DFT results

At the ωB97M-V/SMD//B3LYP-D4 level, the aqueous cleavage of the Si-O bond of Si(OH)2F-OH by H3PO4 with H3O⁺ (3 further explicit waters, etchant at 1 mol/L, its parts already together, associative path) (remark: this method missed its lab check) shows an electronic energy of TS3 (Si-O bond cleavage) relative to the separated reactants of -22.7 kJ mol⁻¹ and an electronic energy of the post-reactive complex measured from the reactants at infinite separation of -50.9 kJ mol⁻¹.